Ga5AlP6 [Pm, no. 6], neutral V_Ga center (site 4 of 5), periodic cell with 24 atoms by DFT-PBEsol (remark: doubtful) → net μ_spin per cell 0.102 μ_B, maximum local spin moment 0.024 μ_B
Fe2Ga3Al3 [P2/m, no. 10], neutral V_Ga center (site 1 of 3), periodic cell with 32 atoms by DFT-PBE (remark: doubtful: the moment doesn't fit the electron count, so bands are partly filled on this k-mesh) → net μ_spin per cell 2.88 μ_B, maximum local spin moment 1.137 μ_B
trigonal Se, neutral H_i center, periodic cell with 27 atoms by PBE+D3(BJ) (remark: doubtful: it relaxed to a cell whose proportions differ from the given one's by over 8%) → net μ_spin per cell 0.333 μ_B, maximum local spin moment 0.078 μ_B
GeTiO4 [Cmmm, no. 65], substitutional vanadium on the titanium site, substitution level 1/4 by DFT-PBEsol → net μ_spin per cell 0.999 μ_B, maximum local spin moment 0.813 μ_B
LiNbF6 [R-3], neutral Cu interstitial, under -2% of biaxial strain in the (0001) plane ({111} on the underlying cubic axes), 32-atom cell by DFT-r2SCAN → net μ_spin per cell 1 μ_B, maximum local spin moment 0.224 μ_B
KNaMg2As2 [P4mm, no. 99], neutral V_K center, periodic cell with 24 atoms by DFT-PBEsol (remark: doubtful) → net μ_spin per cell 0.295 μ_B, maximum local spin moment 0.027 μ_B
GeSnO4 [P21/c], neutral Ge vacancy, 36-atom cell by DFT-PBE → net μ_spin per cell 4 μ_B, maximum local spin moment 0.450 μ_B
zinc-blende SiGe, neutral V_Ge center, periodic cell with 54 atoms by DFT-r2SCAN (remark: doubtful) → net μ_spin per cell 0.250 μ_B, maximum local spin moment 0.020 μ_B
GaAlNP [R3m, no. 160], Mg_Ga center, 14.3% Mg-doped by DFT (LDA) (remark: doubtful: the moment doesn't fit the electron count, so bands are partly filled on this k-mesh) → net μ_spin per cell 0.628 μ_B, maximum local spin moment 0.052 μ_B
GeSi2N4 [R3m], C substituting for N (site 4 of 4), 1 in 16 by mBJ → net μ_spin per cell 1 μ_B, maximum local spin moment 0.390 μ_B
Al3GaN4 [Pm-3m, no. 221], Sn_Ga center, substitution level 1/4 by DFT-r2SCAN (remark: doubtful) → net μ_spin per cell 0.273 μ_B, maximum local spin moment 0.058 μ_B
LiC [Immm], B substituting for C, 1 in 16 by SCAN → net μ_spin per cell 1 μ_B, maximum local spin moment 0.145 μ_B
RbLaS2 [R-3m, no. 166], neutral V_Rb center, periodic cell with 28 atoms by DFT-r2SCAN → net μ_spin per cell 0.908 μ_B, maximum local spin moment 0.081 μ_B
NiFeSb [R3m], neutral Fe vacancy, 24-atom cell by DFT-r2SCAN → net μ_spin per cell 3.95 μ_B, maximum local spin moment 3.317 μ_B
wurtzite MgTe [P63mc], neutral H interstitial, 36-atom cell by DFT-PBEsol → net μ_spin per cell 1 μ_B, maximum local spin moment 0.228 μ_B
rutile TiO2, P_O center, substitution level 1/16 by PBE+U (remark: doubtful) → net μ_spin per cell 1 μ_B
In3Ga3PAs5 [Pmm2, no. 25], neutral V_As center (site 1 of 3), periodic cell with 24 atoms by DFT-HSE06 (remark: doubtful) → net μ_spin per cell 0.500 μ_B, maximum local spin moment 0.074 μ_B
TiPtSi [F-43m, no. 216], neutral Li_i center, periodic cell with 24 atoms by DFT-r2SCAN (remark: doubtful: the moment doesn't fit the electron count, so bands are partly filled on this k-mesh) → net μ_spin per cell 0.778 μ_B, maximum local spin moment 0.123 μ_B
B2AlN3 [P3m1, no. 156], Si_B center (site 2 of 4), 25% Si-doped by PBE+D3(BJ) (remark: doubtful: the moment doesn't fit the electron count, so bands are partly filled on this k-mesh) → net μ_spin per cell 0.705 μ_B, maximum local spin moment 0.134 μ_B
AuCrS2 [R-3m, no. 166], neutral H_i center, periodic cell with 32 atoms by DFT-PBEsol (remark: doubtful) → net μ_spin per cell 0.004 μ_B, maximum local spin moment 2.536 μ_B
NaBiF2Cl2 [P4mm, no. 99], Se_Cl center (next to 4 Bi, 4 Cl, 4 F and 1 Na), substitution level 1/8 by PBEsol+D3(BJ) → net μ_spin per cell 1 μ_B, maximum local spin moment 0.608 μ_B
GeSn5N8 [F-43m, no. 216], Sb_Sn center (4-fold site), 20% Sb-doped by DFT-r2SCAN (remark: doubtful) → net μ_spin per cell 0.199 μ_B, maximum local spin moment 0.038 μ_B
rhombohedral AlLaO3 [R-3c, no. 167], neutral V_La center, periodic cell with 40 atoms by DFT-PBE (remark: doubtful: the moment doesn't fit the electron count, so bands are partly filled on this k-mesh) → net μ_spin per cell 1.358 μ_B, maximum local spin moment 0.060 μ_B
Zn2SSe [P3m1, no. 156], Ga_Zn center (next to 3 S and 1 Se), substitution level 1/18 by DFT-PBEsol (remark: doubtful) → net μ_spin per cell 0.332 μ_B, maximum local spin moment 0.071 μ_B
Li2TaNbO6 [R3, no. 146], neutral Li_Ta center, periodic cell with 40 atoms by DFT-r2SCAN → net μ_spin per cell 4 μ_B, maximum local spin moment 0.874 μ_B
MgZn3O4 [Cm, no. 8], Mn_Zn center (site 1 of 3), biaxial ε∥ = -2.4% on (11-20), doping level 1/12 by DFT-PBEsol → net μ_spin per cell 4.969 μ_B, maximum local spin moment 3.750 μ_B
Bi2TiMoO8 [C2, no. 5], neutral Ti_Bi center (site 2 of 2), periodic cell with 24 atoms by RPBE → net μ_spin per cell 1 μ_B, maximum local spin moment 0.539 μ_B
W2S3Se [P3m1, no. 156], neutral V_W center (next to 3 S and 3 Se), periodic cell with 24 atoms by PBE+D3(BJ) (remark: doubtful: the moment doesn't fit the electron count, so bands are partly filled on this k-mesh) → net μ_spin per cell 1.127 μ_B, maximum local spin moment 0.155 μ_B
SiO2 [P6322], Al substituting for Si, 1 in 12 by r2SCAN+rVV10 → net μ_spin per cell 1 μ_B, maximum local spin moment 0.139 μ_B
tau-Co23B6, neutral V_B center, periodic cell with 29 atoms by DFT-PBE (remark: doubtful) → net μ_spin per cell 31.65 μ_B
GeSiO4 [C2221], neutral Si vacancy, 24-atom cell by PBE+D3(BJ) → net μ_spin per cell 4 μ_B, maximum local spin moment 0.971 μ_B
HfTi2GeO8 [P2/m, no. 10], N_O center (next to 1 Ge and 2 Ti), substitution level 1/16 by DFT-PBEsol → net μ_spin per cell 1 μ_B, maximum local spin moment 0.691 μ_B